DFT results

InAl2GaN2Sb2 in Pm / HSE06 / electronic DOS in a window of about ±0.2 eV centered on the Fermi energy 0.112 states/eV per atom / modulus of rigidity (Hill average) 37.83 GPa / Hill Young's modulus E_H 99.09 GPa / ν_VRH 0.310 / isotropic aggregate V_P 5.033 km s⁻¹ / polycrystalline transverse sound velocity 2.642 km s⁻¹
Br2 O1 Os1 in Immm / LDA / electronic DOS in a window of about ±0.2 eV centered on the Fermi energy 0.227 states/eV per atom / average Fermi velocity 7.896 10⁵ m/s
TiSe in P63/mmc, +1% uniaxial strain along [0001], other dimensions held / HSE06 / electronic DOS in a window of about ±0.2 eV centered on the Fermi energy 0.344 states/eV per atom / average Fermi velocity 3.100 10⁵ m/s / energy difference ΔE with respect to the unstrained lattice 1.369 meV/atom / uniaxial stress (tension positive) 2.775 GPa
A15 Mo3Sn in Pm-3n, biaxially strained by +1.6% in the (110) plane / HSE06 / electronic DOS in a window of about ±0.2 eV centered on the Fermi energy 0.491 states/eV per atom / energy difference ΔE with respect to the unstrained lattice 10.51 meV/atom / mean in-plane stress σ_∥ (positive = tensile) 6.363 GPa
Al2W5 in R-3m / HSE06 / electronic DOS in a window of about ±0.2 eV centered on the Fermi energy 0.472 states/eV per atom
N4 Ru2 Ti1 Zr1 in Pmmm / optB88-vdW / electronic DOS in a window of about ±0.2 eV centered on the Fermi energy 0.723 states/eV per atom / spin polarization near the Fermi level -19.33 % / maximum site-projected spin moment 0.337 μB
MgInCu4 in F-43m / HSE06 / electronic DOS in a window of about ±0.2 eV centered on the Fermi energy 0.393 states/eV per atom
Cd2YSnN in P4/mmm / r2SCAN / electronic DOS in a window of about ±0.2 eV centered on the Fermi energy 0.213 states/eV per atom / modulus of rigidity (Hill average) 41.34 GPa / Hill Young's modulus E_H 106.8 GPa / elastic stiffness constant C11 117.0 GPa / elastic stiffness constant C12 71.84 GPa / elastic stiffness constant C13 52.56 GPa